With DFT-PBEsol, we obtain for orthorhombic Hf2ZrGeO8 [#38] an E_f of -3.04 eV per atom.